formula  space group  case  functional  remark  result
W3Mo2N5  Cm  -  DFT (PBEsol)  -  density of states N(E) averaged over approximately EF ± 0.2 eV 0.513 states/eV per atom
HfTaSnTe6  P3m1  -  DFT-LDA  doubtful: it includes the strain energy of another functional's geometry  enthalpy of formation -0.4 eV/atom
VPSe  Immm  -  HSE06 hybrid DFT  -  computed band gap 0.0 eV
ruthenium monosilicide  Pmmn  -  DFT (PBEsol)  -  cell volume per atom 13 Å³ per atom
Al3Cr  I4/mmm  under uniaxial strain of -1% in the [001] direction  MACE-MPA-0 (machine-learned potential)  not the ground state  cell volume per atom 14 Å³ per atom
HfNiSi2  Pmn21  at the lattice parameters of NiPtSi2  HSE06 hybrid DFT  -  computed band gap 0.0 eV
CoGe2RuY  I-4m2  -  OFR2  -  density of states N(E) averaged over approximately EF ± 0.2 eV 0.429 states/eV per atom
Ag3Ba3Cd2Ge6In  F222  +2.25% [010]/[100] shear strain  DFT (PBEsol)  -  computed band gap 0.0 eV
Hg4PbSe2Te3  I-4m2  -  PET-OMat-S (machine-learned potential)  -  cell volume per atom 36 Å³ per atom
Ag4AlMg5  P4/mmm  -  DFT (PBEsol)  -  cell volume per atom 18 Å³ per atom
Mn7Ru  Im-3m  -  HSE06 hybrid DFT  -  density of states N(E) averaged over approximately EF ± 0.2 eV 0.568 states/eV per atom; spin polarization near the Fermi level -39.09 %; largest on-site spin moment 4.314 μ_B
ordered In0.25Sc0.25Al0.5N  P3m1  -  RPA@r2SCAN  doubtful: it includes the strain energy of another functional's geometry  enthalpy of formation -1.1 eV/atom
PbIn2SnO6  R-3  -  SevenNet-0 (machine-learned potential)  -  C44 22.09 GPa; Poisson's ratio (Hill) 0.306; vL (polycrystal) 4.463 km s⁻¹; aggregate shear-wave velocity VS 2.361 km s⁻¹; ΘD (elastic) 309.4 K
Mg4Pt2Ag  R-3m  -  DFT (PBEsol)  -  enthalpy of formation -0.6 eV/atom
Ge8TaV3  Immm  -  PET-OMat-S (machine-learned potential)  -  cell volume per atom 15 Å³ per atom
AsP3  R3m  -2.25% (0001) biaxial strain, out-of-plane dimension fixed  r2SCAN+D3(BJ)  -  average nearest-neighbor distance 2.291 Å; minimum first-shell coordination distance d_min of P 2.252 Å; maximum first-shell bond length around phosphorus 2.329 Å